Calculated properties

crystal	system	method	remark	result
clean (0001) facet of α-phase Al<sub>2</sub>O<sub>3</sub>	ordered monolayer of the alcohol C4H10O (R-OH → RO* + H*, R = butyl, H* on a surface anion), areal density 2.56 nm⁻², 1-molecule supercell	r²SCAN+rVV10 on rev-vdW-DF2 geometries	not checked against measurements	reaction energy per molecule relative to the uncoated surface and gas-phase molecules (negative = favorable) -2.31 eV
amorphous InGaO_x (In/Ga = 1/5)	O atom (bonded to 2 In and 2 Ga; 3.91 Å from the defect) at interstitial H (charge -1; as H on metal; nearest metals Ga at 1.6 Å, Ga at 2.0 Å, Ga at 2.4 Å, In at 3.1 Å and Ga at 3.2 Å)	LAK on r²SCAN geometries	such values missed their lab check; a learned potential made the glass; usually not the lowest form at this charge; the sign means little, as η is near 1	¹⁷O quadrupole coupling constant (C_Q) 2.78 MHz
reaction Al(EtCp)(CH3)* → Al(EtCp)* + CH3* on Al/Co-terminated CoAl(110)	-	harmonic transition-state theory on rev-vdW-DF2	this method missed its lab check on barriers; a much lower path may exist	200 °C forward rate constant, log10(k/s⁻¹) -3.5; 300 °C forward rate constant, log10(k/s⁻¹) -0.9; 400 °C forward rate constant, log10(k/s⁻¹) 1.0; base-10 logarithm of the per-site reverse rate constant in s⁻¹ at 300 °C and unit coverages 0.1
Ru(CH<sub>2</sub>CHCHCH<sub>2</sub>)(CO)<sub>3</sub> adsorbate on Ru(0001)	-	rev-vdW-DF2	-	ΔZPVE on adsorption -0.14 eV; Bader charge on the adsorbate (net) -1.12 e; ΔΦ upon adsorption (1 adsorbate per 1.59 nm²) -0.22 eV; upper end of the adsorbate's harmonic vibrational spectrum 3112 1/cm